First-principles data

MACE-MPA-0 (machine-learned potential) run on Fe2AsPSe2 (No. 4) finished: Hill shear modulus = 100.8 GPa, Young's modulus (Voigt–Reuss–Hill average) = 242.7 GPa, Γ-point frequency of the computational cell's topmost phonon branch = 300.9 cm⁻¹, energy of mixing ΔE_mix (reference states: FePSe and FeAsSe, both in space group P21/c) = 18.09 meV per atom, Poisson's ratio (Hill) = 0.203, longitudinal sound velocity v_l (polycrystalline) = 6.268 km/s
DFT (r2SCAN) run on Ba2CuGe3 (No. 69), neutral V_Ba (next to 2 Cu and 10 Ge), 24-atom supercell finished: electronic DOS in a window of about ±0.4 eV centered on the Fermi energy = 0.397 states/eV per atom
DFT (r2SCAN) run on NbWMoCo5 (No. 38), neutral V_Nb, 32-site supercell, all Δμ = 0 relative to the elemental phases (remark: doubtful) finished: defect formation enthalpy ΔH_f = 2.6 eV
DFT (r2SCAN) run on CaNb2IrPt (Fmm2) finished: electronic DOS in a window of about ±0.4 eV centered on the Fermi energy = 0.630 states/eV per atom, Hill shear modulus = 52.67 GPa, Young's modulus (Voigt–Reuss–Hill average) = 140.8 GPa, Poisson's ratio (Hill) = 0.337, longitudinal sound velocity v_l (polycrystalline) = 4.694 km/s, speed of sound (shear waves, polycrystal) = 2.329 km/s
r2SCAN+D3(BJ)+SOC run on Ca4YIn5 (No. 123) finished: calculated energy band gap = 0.0 eV
DFT-LDA run on Y4BiTe3 (No. 65), neutral V_Bi, 32-atom supercell finished: electronic DOS in a window of about ±0.4 eV centered on the Fermi energy = 0.599 states/eV per atom
DFT-LDA run on RbAuSeS2 (C2/c), (100) surface, 9.1 Å film (remark: doubtful: it includes the strain energy of another functional's geometry) finished: surface formation energy = 0.2 J/m^2
hybrid DFT (HSE06) run on manganese aluminum (No. 221), Au_Mn, 1 of 16 replaced finished: ΔE_sub = -0.5 eV